Computed values

an isolated Au adatom at the B-type step (triangular microfacet) on Zr(0001) was studied in GGA-PBEsol, where its closest Zr contact distance at the base of the step equals 2.82 angstrom and its absolute Hirshfeld spin moment at the foot of the step equals 0.00 μB.